AlInSb<sub>2</sub> [No. 115] by r²SCAN → mixing energy relative to InSb and AlSb in the F-43m structure 8.630 meV atom⁻¹